DFT results

compound  symmetry  case  method  result
Au4AgSn3  Pmm2  -1% uniaxial strain along [001]  PET-OMat-S (machine-learned potential)  cell volume per atom 23.1 Å³/atom
ordered SrS0.75Se0.25  Pm-3m  -  GGA-PBEsol  electron effective mass 0.39 m_e
cubic antiperovskite Sr3SiO  -  -  GGA-PBEsol  longitudinal sound velocity v_l (polycrystalline) 5.104 km s⁻¹; transverse sound velocity v_t of the polycrystalline aggregate 3.159 km s⁻¹; Debye temperature from elastic constants 355.8 K
ZnHg3S3Se  R3m  -  r²SCAN  ΔE_f -0.38 eV per atom
InSeO3F  P21/m  -  GGA-PBEsol  electron effective mass 0.59 m_e
ordered Mg0.2Cd0.4Hg0.4Se  I-4m2  uniaxially strained by -2.4% along [110]  MACE-MPA-0 (machine-learned potential)  frequency of the lowest Γ-point optical mode (negative values denote imaginary frequencies) 15.61 cm^-1
TiAuZn  P63/mmc  -  GGA-PBEsol  average DOS within approximately ±0.2 eV of the Fermi level 0.585 states/eV per atom; arithmetic mean of the Voigt and Reuss shear moduli 47.77 GPa; E_Hill 129.0 GPa; direction-averaged Drude plasma frequency 3.861 eV; Drude ħω_p (ab-plane component) 3.071 eV; intraband plasma energy for polarisation parallel to the c axis 5.086 eV
rutile-type IrO2  -  uniaxially strained by -1% along [100]  r2SCAN+SOC  average DOS within approximately ±0.2 eV of the Fermi level 0.452 states/eV per atom; strain-induced change in total energy 0.332 meV atom⁻¹; σ_uniaxial (tensile > 0) -0.994 GPa